Calculated properties

Compound	Space group	System	Functional	Remark	Energy ΔE above the bulk crystalline phase (T = 0 K) [eV atom⁻¹]	Excess energy per unit nominal surface area at 0 K [J/m²]
moly disilicide	I4/mmm, no. 139	free-standing 0.59 nm thick (101) film, 6-atomic-layer slab, Si-terminated on both sides, unrelaxed spacing of 0.99 Å to the subsurface Mo layer	RPBE on rescaled r2SCAN geometries	not checked against measurements	0.594	2.07
metallic silver	Fm$\bar{3}$m, no. 225	free-standing 1.32 nm diameter [110] nanowire, 23-atom repeat unit	RPBE on rescaled r2SCAN geometries	not checked against measurements	0.214	0.62